rev-vdW-DF2 gives phenol adsorbed on bare Mo(110) (molecular adsorption, coverage 0.89 nm⁻²) a shortest bond length between an C atom of the adsorbate and an Mo atom of the surface of 2.21 angstrom.